Q: What does r²SCAN give for FeGeO6PbTa (space group No. 216) (remark: doubtful: it includes the strain energy of another functional's geometry)?
A: The energy of mixing from FePb2TaO6 and FeGe2TaO6 in the Fm-3m structure is -43.89 meV/atom.